DFT results

orthorhombic AlGaTiV in Pmmm, No. 47 | MACE-MPA-0 (machine-learned potential) | mean atomic volume: 15.0 Å3/atom
tetragonal Au2Be in I4/mmm, No. 139 | DFT (r2SCAN) | phonon-limited basal-plane resistivity at 300 K: 8.422 μΩ cm | phonon-limited electrical resistivity ρ_c at 300 K: 8.399 μΩ cm | EPC constant λ: 0.525 | average distance an electron travels between collisions at 300 K: 10.80 nm
orthorhombic Ag3Au3Ca2Ga4 in Imm2, No. 44 | vdW-DF3-opt2 | calculated energy gap: 0.00 eV
Cs4BeP2 in R-3m | DFT (LDA) | mean atomic volume: 36.7 Å3/atom
tetragonal ordered In0.75Ga0.25Sb in I-42m, No. 121 | PET-OMAD-S (machine-learned potential) | incompressibility: 43 GPa
cubic AgCsF6Fr2 in Fm-3m, No. 225 | hybrid DFT (HSE06) | calculated energy gap: 0.00 eV
trigonal ordered W1.5Mo1.5AlC2 in P3m1, No. 156 | DFT-PBEsol | mean atomic volume: 12.2 Å3/atom
orthorhombic Co6Ge3Ti2Zr in Immm, No. 71 | SOGGA11 | net spin moment: 0.50 μB/atom
tetragonal AlLi2Se4Tl in I-4, No. 82, -2% biaxial strain in the (001) plane | MS2 | calculated energy gap: 1.94 eV
orthorhombic Al4Cu3Ru in Cmmm, No. 65 | DFT-PBEsol (remark: without LO-TO splitting) | highest phonon wavenumber at q = 0 (without LO–TO splitting): 387 1/cm
ZnCd2HgS3Se in Pm | DFT (r2SCAN) | orientationally averaged effective hole mass (harmonic average): 0.295 mₑ | highest zone-center phonon frequency of the computed cell: 294.9 1/cm | alloy formation enthalpy from the Pm parent compounds Cd3HgS3Se and Zn3HgS3Se: 10.09 meV per atom
Ba2LaSbO6 in C2/m | PBEsol+D3 | mean atomic volume: 15.9 Å3/atom
tetragonal Ga2Mn4TaV in I4/mmm, No. 139 | PET-OMat-S (machine-learned potential) (remark: doubtful: the cell and its end members may not have kept one structure) | alloy formation enthalpy from the P4/mmm parent compounds TaMn2Ga and VMn2Ga: 14.87 meV per atom
orthorhombic Cu2In6LaY in Amm2, No. 38 | DFT-PBEsol | DOS near E_F (about ±0.2 eV): 0.275 states/eV per atom
MgZnCd2Te4 in Cm | rSCAN | orientationally averaged effective hole mass (harmonic average): 0.265 mₑ
tetragonal GeSi2 in I-4m2, No. 119, -1% biaxial strain in the (001) plane | DFT-PBEsol | energy relative to the unstrained structure: 2.147 meV per atom | mean biaxial stress (tension positive): -1.625 GPa